DFT results

the dissociation of adsorbed AlH into adsorbed Al and H on Cu(111) was studied in r2SCAN+rVV10//rev-vdW-DF2 (remark: the same calculation in rev-vdW-DF2 missed its lab check), where its transition-state energy relative to the adsorbed reactant equals 0.56 eV.
the reaction Sc(CH3NC(CH3)NCH2)(Me-amd)2* → Sc(Me-amd)2* + CH3NC(CH3)NCH2* on Sc/Si-terminated ScSi(010) (axes c < a < b) (Me-amd: N,N'-dimethylacetamidinate) was studied in rev-vdW-DF2 (remark: this method missed its lab check; the program warned about an electronic state), where its transition-state energy relative to the adsorbed reactant equals 0.78 eV.
the decomposition of chemisorbed or physisorbed C$_{2}$H$_{2}$ to surface-bound CHC and H on Al/Rh-terminated RhAl(110) was studied in r2SCAN+rVV10//rev-vdW-DF2 (remark: the same calculation in rev-vdW-DF2 missed its lab check), where its transition-state energy relative to the adsorbed reactant equals 1.56 eV and its E$_{a}$,app (from the gas-phase reactant) equals -1.11 eV.
CHNH$_{2}$* → CNH$_{2}$* + H* on the Si-terminated CoSi$_{2}$(111) surface was studied in rev-vdW-DF2 (remark: this method missed its lab check), where its transition-state energy relative to the adsorbed reactant equals 0.91 eV.
Within RPBE//rev-vdW-DF2, CH$_{3}$CH$_{2}$CHCH$_{2}$(ads) → CH$_{3}$CHCHCH$_{2}$(ads) + H(ads) on the Ru(0001) surface is found to have a transition-state energy relative to the adsorbed reactant of 0.45 eV and an E$_{a}$,app (from the gas-phase reactant) of 0.17 eV.
the reaction CH3Cl* → CH3* + Cl* on Rh(211) was studied in optB88-vdW//rev-vdW-DF2 (remark: the same calculation in rev-vdW-DF2 missed its lab check), where its transition-state energy relative to the adsorbed reactant equals 0.49 eV and its E$_{a}$,app (from the gas-phase reactant) equals -0.38 eV.
surface decomposition of SiBr$_{2}$I* to SiBrI* + Br* on the Si termination of tetragonal-phase MoSi$_{2}$(112) was studied in r2SCAN+rVV10//rev-vdW-DF2 (remark: the same calculation in rev-vdW-DF2 missed its lab check; the saddle has no imaginary mode on a rigid slab), where its transition-state energy relative to the adsorbed reactant equals 0.13 eV.
Mo(C$_{2}$H$_{5}$)F$_{2}$(ads) → Mo(C$_{2}$H$_{5}$)F(ads) + F(ads) on the Mo(110) surface was studied in rev-vdW-DF2 (remark: this method missed its lab check; the saddle has no imaginary mode on a rigid slab), where its transition-state energy relative to the adsorbed reactant equals 0.45 eV.
the reaction CH3C(CH)O* → CH3CO* + CH* on Ir(211) was studied in RPBE//rev-vdW-DF2, where its transition-state energy relative to the adsorbed reactant equals 1.11 eV.
the decomposition of chemisorbed or physisorbed SiFI$_{2}$ to surface-bound SiFI and I on Co/Si-terminated CoSi(100) was studied in optB88-vdW//rev-vdW-DF2 (remark: the same calculation in rev-vdW-DF2 missed its lab check), where its transition-state energy relative to the adsorbed reactant equals 0.23 eV.
the reaction TaCp(CO)4* → TaCp(CO)3* + CO* on Al-terminated Al3Ta(110) precovered with 17.2 Al per nm² (slab area 1.86 × 10⁻¹⁴ cm² per cell) was studied in rev-vdW-DF2 (remark: this method missed its lab check on clean surfaces' barriers), where its transition-state energy relative to the adsorbed reactant equals 0.76 eV, its E$_{a}$,app (from the gas-phase reactant) equals 0.22 eV and its change in apparent activation energy relative to the clean surface, both measured from the gas phase equals 0.80 eV.
Within rev-vdW-DF2, the reaction SiCl4* → SiCl3* + Cl* on Si-terminated PtSi(011) (axes b < a < c) precovered with 15.8 Si per nm² (1.58 nm² cell) (remark: this method missed its lab check on clean surfaces' barriers; the search may have missed a lower arrangement of the layer) is found to have a transition-state energy relative to the adsorbed reactant of 0.56 eV, an E$_{a}$,app (from the gas-phase reactant) of 0.12 eV and a change in apparent activation energy relative to the clean surface, both measured from the gas phase of -0.01 eV.